K2NiF4-type Ba2PbO4
functional: r²SCAN
average Bader charge of Ba: 1.56 e
average Bader charge of Pb: 2.09 e
average Bader charge of O: -1.30 e

rhombohedral SmMo6Se8 (R-3, rhombohedral)
functional: r²SCAN
average Bader charge of Sm: 1.91 e
average Bader charge of Mo: 0.82 e
average Bader charge of Se: -0.85 e

K8CaSe6 (I-42m)
functional: r2SCAN+rVV10
average Bader charge of K: 0.77 e
average Bader charge of Ca: 1.48 e
average Bader charge of Se: -1.28 e

hexagonal La (P6/mmm, hexagonal)
functional: r²SCAN
average Bader charge of La: 0.00 e

TaNbW2S8 (Pmm2)
functional: r2SCAN+rVV10
average Bader charge of Ta: 1.87 e
average Bader charge of Nb: 1.72 e
average Bader charge of W: 1.46 e
average Bader charge of S: -0.81 e

Pd6Sn2As (P-62m)
functional: r²SCAN
average Bader charge of Pd: -0.25 e
average Bader charge of Sn: 0.71 e
average Bader charge of As: 0.09 e

orthorhombic Ag5Sn3 (Cmcm, orthorhombic)
functional: r²SCAN
average Bader charge of Ag: -0.17 e
average Bader charge of Sn: 0.28 e

MgTiCu4In2 (P4/mmm)
functional: r²SCAN
average Bader charge of Mg: 1.60 e
average Bader charge of Ti: 1.29 e
average Bader charge of Cu: -0.67 e
average Bader charge of In: -0.10 e

BiMgMnO6 (P-1)
functional: r²SCAN
average Bader charge of Bi: 2.58 e
average Bader charge of Mg: 1.78 e
average Bader charge of Mn: 2.00 e
average Bader charge of O: -1.06 e

orthorhombic Ca3PbS4 (Pmmm, orthorhombic)
functional: r²SCAN
average Bader charge of Ca: 1.53 e
average Bader charge of Pb: 1.05 e
average Bader charge of S: -1.41 e

cubic ScZrFeCo (F-43m, cubic)
functional: r²SCAN
average Bader charge of Sc: 1.43 e
average Bader charge of Zr: 1.22 e
average Bader charge of Fe: -1.30 e
average Bader charge of Co: -1.35 e

monoclinic EuGe2I6 (C2/m, monoclinic)
functional: r2SCAN+rVV10
average Bader charge of Eu: 1.45 e
average Bader charge of Ge: 0.76 e
average Bader charge of I: -0.49 e

orthorhombic ordered Cs0.75K0.25Cl (Cmmm, orthorhombic)
functional: r2SCAN+rVV10
average Bader charge of Cs: 0.85 e
average Bader charge of K: 0.87 e
average Bader charge of Cl: -0.85 e

Mn5Pd6Ge (C2/m)
functional: r²SCAN
average Bader charge of Mn: 0.81 e
average Bader charge of Pd: -0.69 e
average Bader charge of Ge: 0.13 e

tetragonal TiTaMo6 (P4/mmm, tetragonal)
functional: r²SCAN
average Bader charge of Ti: 1.17 e
average Bader charge of Ta: 0.57 e
average Bader charge of Mo: -0.29 e

orthorhombic Ti3CuGa2 (Cmmm, orthorhombic)
functional: r²SCAN
average Bader charge of Ti: 1.05 e
average Bader charge of Cu: -1.05 e
average Bader charge of Ga: -1.05 e

monoclinic C20O2I2F8 (P21/c, monoclinic)
functional: r2SCAN+rVV10
average Bader charge of C: 0.36 e
average Bader charge of O: -1.15 e
average Bader charge of I: 0.27 e
average Bader charge of F: -0.68 e

rhombohedral K3Tl3CaBr8 (R-3m, rhombohedral)
functional: r2SCAN+rVV10
average Bader charge of K: 0.84 e
average Bader charge of Tl: 0.68 e
average Bader charge of Ca: 1.56 e
average Bader charge of Br: -0.77 e

rhombohedral Cu8ZnIn3 (R3m, rhombohedral)
functional: r²SCAN
average Bader charge of Cu: -0.20 e
average Bader charge of Zn: 0.31 e
average Bader charge of In: 0.43 e

monoclinic Sc2MoC2 (C2/c, monoclinic)
functional: r²SCAN
average Bader charge of Sc: 1.57 e
average Bader charge of Mo: 0.60 e
average Bader charge of C: -1.87 e

MnPd2Au5 (Pbam)
functional: r²SCAN
average Bader charge of Mn: 1.08 e
average Bader charge of Pd: -0.05 e
average Bader charge of Au: -0.20 e

YbClF (P4/nmm)
functional: r²SCAN
average Bader charge of Yb: 1.66 e
average Bader charge of Cl: -0.82 e
average Bader charge of F: -0.84 e

orthorhombic Ca2GaGe (Amm2, orthorhombic)
functional: r²SCAN
average Bader charge of Ca: 1.36 e
average Bader charge of Ga: -1.11 e
average Bader charge of Ge: -1.60 e

rhombohedral K4PbPu3O12 (R-3, rhombohedral)
functional: r2SCAN+U
average Bader charge of K: 0.86 e
average Bader charge of Pb: 1.53 e
average Bader charge of Pu: 2.68 e
average Bader charge of O: -1.08 e